Calculated properties

## zinc-blende Ge<sub>0.5</sub>Si<sub>0.5</sub>, chromium replacing silicon, with the pure elements as reservoirs
HSE06 results
remark: a hybrid suits this metal reservoir poorly; not checked against measurements
formation energy with Fermi level in mid gap: 2.14 eV
most stable charge with Fermi level in mid gap: 0.00 e
formation energy with Fermi level at valence band top (charge 0): 2.14 eV
formation energy with Fermi level at valence band top (charge -1): 2.77 eV

## cubic BAs (#216), interstitial molybdenum, with the pure elements as reservoirs
HSE06 results
remark: a lower state may be missing; a hybrid suits this metal reservoir poorly; not checked against measurements
formation energy with Fermi level in mid gap: 5.17 eV
most stable charge with Fermi level in mid gap: 0.00 e
formation energy with Fermi level at valence band top (charge +1): 4.64 eV
formation energy with Fermi level at valence band top (charge 0): 5.17 eV